Simulation summary

Formula, Space group, Theory, Formation enthalpy [eV per atom]
Tl₃PS₄, "Pnma, #62", r2SCAN+rVV10, -0.51